hexagonal ZnO(10-10)/orthorhombic ZnGeN2(100) by r2SCAN+rVV10 -> work of separation 3.17 J/m², shortest distance across 1.85 Å, interface dipole -0.490 eV
Fm-3m BaF2(110) on F-43m YNiSb(100), fit 3 by r2SCAN+rVV10 -> work of separation 0.688 J/m², shortest distance across 2.05 Å, interface dipole -1.94 eV
L12 CuAu3(100)/cubic ZrN(100) by r2SCAN+rVV10 -> work of separation 2.20 J/m², shortest distance across 2.80 Å, contact potential 2.89 eV
fcc Pt(100)/orthorhombic PbBi2S4(001) by r2SCAN+rVV10 -> shortest distance across 2.28 Å, interface dipole 0.713 eV
Sc5Co2Bi (No. 123), partner: MgO(001) by r2SCAN -> work of adhesion to MgO(001) by r2SCAN 1.49 J/m²
C2/m Ga2O3(100) on Pbam Bi2Al4O9(010) by r2SCAN+rVV10 with HSE06 band edges -> valence offset (film less substrate) -0.765 eV, conduction offset (film less substrate) -0.457 eV
hexagonal ZnO(10-10)/rhombohedral Ga2O3(10-11) heterojunction, fit 3 by r2SCAN+rVV10 with HSE06 band edges -> valence offset (film less substrate) 0.674 eV, conduction offset (film less substrate) -1.44 eV
P-3m1 ZrS2(0001) on Fm-3m ZrO2(111) by r2SCAN+rVV10 with HSE06 band edges -> valence offset (film less substrate) 0.494 eV, conduction offset (film less substrate) -2.83 eV
body-centered tetragonal In(110) on orthorhombic PbO(100), fit 2 by r2SCAN+rVV10 with HSE06 band edges (remark: this method failed a lab check: a barrier's change between two metals on one substrate) -> electron barrier 1.24 eV, hole barrier 1.66 eV; vs measured: In on PbO: Schottky barrier for electrons 0.93 eV (300 K, n-type)
P63mc AlN(11-20) on Pna21 MgSiN2(010) by r2SCAN+rVV10 -> work of separation 4.89 J/m², shortest distance across 1.78 Å, interface dipole 0.424 eV
cubic PbTe(100)/cubic InSb(100) heterojunction by r2SCAN+rVV10 with HSE06 band edges -> valence offset (film less substrate) -0.478 eV, conduction offset (film less substrate) -0.181 eV
monoclinic TaON(100)/pyroxene-type BiGaO3(001) heterojunction by r2SCAN+rVV10 with HSE06 band edges -> valence offset (film less substrate) -0.490 eV, conduction offset (film less substrate) -0.354 eV